DFT results

Formula; Symmetry; Theory; Remark; K2CdBr4–K2CdCl4 mixing energy (C2/m endmembers as reference) [meV atom⁻¹]
K2CdBr3Cl; Cm; LAK; doubtful: it includes the strain energy of another functional's geometry; 5.080